Calculated properties

| compound | system | theory | remark | etch product desorption energy [eV] |
|---|---|---|---|---|
| fluorinated (-111)-oriented slab of monoclinic ZrO2 with 18.0 × 10¹⁴ fluorine atoms per cm² | reaction Zr(PEt3)* + 4 F* → Zr vacancy + ZrF4(PEt3)(g) at a top Zr atom (originally bonded to 6 F; already out on the surface, 6.4 Å from its lattice site), surface: rebuilt, cell area: 1.33 nm² | r²SCAN+rVV10 | not checked against measurements; a state may be metastable; the surface has many rebuilt forms, and lower ones may exist; the surface is metastable, as it has a lower form | 3.50 |
| α-AlF3(01-12), six-coordinated site | reaction Al(OiPr)3* → Al vacancy + Al(OiPr)3(g) at a top Al atom (originally bonded to 6 F), periodic surface cell, 1.92 nm² in area | HSE06-D3(BJ)//r²SCAN+rVV10 | not checked against measurements; a state may be metastable | 5.06 |
| amorphous-state HfOF2 | reaction Hf(acac)2* + 2 F* → Hf vacancy + HfF2(acac)2(g) at a top Hf atom (originally bonded to 6 F), periodic surface cell, 1.39 nm² in area | RPBE//r²SCAN+rVV10 | not checked against measurements; a state may be metastable; one site of one small amorphous model | -0.24 |
| β-ZrF4(100) with one ZrF4 adunit | reaction Zr(OH)2* + 2 F* → ZrF2(OH)2(g) at the added Zr atom (originally bonded to 6 F), periodic surface cell, 1.54 nm² in area | HSE06-D3(BJ)//r²SCAN+rVV10 | not checked against measurements | 2.18 |
| CoCl2 (10-14) surface | reaction Co(NMe2)2* → Co vacancy + Co(NMe2)2(g) at a top Co atom (originally bonded to 5 Cl), periodic surface cell, 1.49 nm² in area | HSE06-D3(BJ)//r²SCAN+rVV10 | not checked against measurements | 3.67 |
| ScF3(100) at its sixfold site | reaction Sc(NH3)2* + 3 F* → Sc vacancy + ScF3(NH3)2(g) at a top Sc atom (originally bonded to 6 F), 1.62 nm² cell | RPBE//r²SCAN+rVV10 | not checked against measurements; a state may be metastable; includes a rearrangement of the surface; the vacancy's form may be peculiar to r2SCAN+rVV10 | 2.46 |
| ZnF2 (101) surface | reaction ZnCl2* → Zn vacancy + ZnCl2(g) at a top Zn atom (originally bonded to 5 F), periodic surface cell, 1.32 nm² in area | RPBE//r²SCAN+rVV10 | not checked against measurements; a state may be metastable | 1.20 |
| HfF4(100) with a single HfF4 unit added | reaction Hf(Me2amd)2* + 2 F* → HfF2(Me2amd)2(g) (Me2amd = N,N'-dimethylacetamidinate) at the added Hf atom (originally bonded to 6 F), periodic surface cell, 1.52 nm² in area | ωB97M-V//r²SCAN+rVV10 | not checked against measurements | 3.48 |
| LaCl3 (10-10) surface | reaction La(PF3)* + 3 Cl* → La vacancy + LaCl3(PF3)(g) at a top La atom (originally bonded to 8 Cl), periodic surface cell, 1.96 nm² in area | r²SCAN+rVV10 | not checked against measurements | 4.97 |
| FeF3(01-12) surface at its five-coordinated site | reaction Fe(acac)* + 2 F* → Fe vacancy + FeF2(acac)(g) at a top Fe atom (originally bonded to 5 F), periodic surface cell, 1.33 nm² in area | r²SCAN+rVV10 | not checked against measurements | 4.93 |
| fluorinated rutile SnO2(110), with 9.3 F per nm² | reaction Sn(NMe2)* + 3 F* → Sn vacancy + SnF3(NMe2)(g) at a top Sn atom (originally bonded to 5 O and 1 F), 1.29 nm² cell | RPBE//r²SCAN+rVV10 | not checked against measurements; a ligand is more a radical than an anion; electrons also move or pair; its electronic state is in doubt; sensitive to the slab's thickness | 2.98 |
| SnF4(001) | reaction Sn(NMe3)2* + 4 F* → Sn vacancy + SnF4(NMe3)2(g) at a top Sn atom (originally bonded to 6 F), 1.65 nm² cell | rev-vdW-DF2//r²SCAN+rVV10 | not checked against measurements; a state may be metastable | 2.36 |
| α-Al2O3(0001) slab with a fluorinated surface holding 10.2 F per nm² | reaction Al(OiPr)3* → Al vacancy + Al(OiPr)3(g) at a top Al atom (originally bonded to 3 F and 3 O), surface: rebuilt, cell area: 1.37 nm² | RPBE//r²SCAN+rVV10 | not checked against measurements; the surface has many rebuilt forms, and lower ones may exist | 3.46 |
| LiF(100) | reaction Li(THF)* + F* → Li vacancy + LiF(THF)(g) at a top Li atom (originally bonded to 5 F), 1.18 nm² cell | RPBE//r²SCAN+rVV10 | not checked against measurements | 2.41 |
| NiF2 (110) surface | reaction Ni(TMEDA)* + 2 F* → Ni vacancy + NiF2(TMEDA)(g) (TMEDA = tetramethylethylenediamine) at a top Ni atom (originally bonded to 5 F), periodic surface cell, 1.20 nm² in area | HSE06-D3(BJ)//r²SCAN+rVV10 | not checked against measurements; another spin state is close in energy | 5.68 |
| (111) face of β-PbF2 | reaction Pb(TMEDA)* + 2 F* → Pb vacancy + PbF2(TMEDA)(g) (TMEDA = tetramethylethylenediamine) at a top Pb atom (originally bonded to 7 F), periodic surface cell, 1.35 nm² in area | rev-vdW-DF2//r²SCAN+rVV10 | not checked against measurements; the vacancy's form may be peculiar to r2SCAN+rVV10 | 2.98 |
| NiCl2(10-14) with a single NiCl2 unit added | reaction Ni(NMe2)2* → Ni(NMe2)2(g) at the added Ni atom (originally bonded to 4 Cl), periodic surface cell, 1.44 nm² in area | HSE06-D3(BJ)//r²SCAN+rVV10 | not checked against measurements; its electronic state is in doubt | 2.44 |
| fluorinated bixbyite In2O3(111), F areal density 3.4 × 10¹⁴ cm⁻² | reaction In(dmae)2* + F* → In vacancy + InF(dmae)2(g) (dmae = 2-dimethylaminoethoxide) at a top In atom (originally bonded to 3 O and 3 F), periodic surface cell, 1.78 nm² in area | r²SCAN+rVV10 | not checked against measurements; a state may be metastable; crowded by its periodic images | 6.18 |
| fluorinated β-Ga2O3(010) with 11.6×10¹⁴ F/cm² | reaction Ga(NH2)2* + F* → Ga vacancy + GaF(NH2)2(g) at a top Ga atom (originally bonded to 3 F and 2 O), periodic surface cell, 1.37 nm² in area | RPBE//r²SCAN+rVV10 | not checked against measurements; the surface is metastable, as it has a lower form | 3.38 |
| unfunctionalized hexagonal La2O3(0001) | reaction La(acnac)3* + 3 H* (on O) → La vacancy holding 3 H + La(acnac)3(g) (acnac = 4-iminopent-2-en-2-olate) at a top La atom (originally bonded to 6 O), periodic surface cell, 1.20 nm² in area | RPBE//r²SCAN+rVV10 | not checked against measurements; a state may be metastable; crowded by its periodic images | -1.39 |
| bare bixbyite Y2O3(111) | reaction YCl3(py)2* + 3 H* (on O) → Y vacancy holding 3 H + YCl3(py)2(g) (py = pyridine) at a top Y atom (originally bonded to 5 O), 1.94 nm² cell | HSE06-D3(BJ)//r²SCAN+rVV10 | not checked against measurements; a state may be metastable | 6.17 |
| InF3 (01-12) surface | reaction In(N2H4)2* + 3 F* → In vacancy + InF3(N2H4)2(g) at a top In atom (originally bonded to 6 F), periodic surface cell, 1.17 nm² in area | ωB97M-V//r²SCAN+rVV10 | not checked against measurements; a state may be metastable | 4.84 |
| chlorinated m-HfO2(-111), Cl areal density 9.2 × 10¹⁴ cm⁻² | reaction Hf(OH)2* + 2 Cl* → Hf vacancy + HfCl2(OH)2(g) at a top Hf atom (originally bonded to 4 O and 3 Cl), periodic surface cell, 1.31 nm² in area | rev-vdW-DF2//r²SCAN+rVV10 | not checked against measurements; a state may be metastable; includes the strain of a crowded layer; may include a rearrangement of the surface | 2.61 |
| α-PdCl2(110) | reaction Pd(OH)* + Cl* → Pd vacancy + PdCl(OH)(g) at a top Pd atom (originally bonded to 4 Cl), 1.55 nm² cell | rev-vdW-DF2//r²SCAN+rVV10 | not checked against measurements; another spin state is close in energy | 4.62 |
| clean MgO(100) slab | reaction Mg(OiPr)2* + 2 H* (on O) → Mg vacancy holding 2 H + Mg(OiPr)2(g) at a top Mg atom (originally bonded to 5 O), periodic surface cell, 1.41 nm² in area | ωB97M-V//r²SCAN+rVV10 | not checked against measurements; a state may be metastable | 4.11 |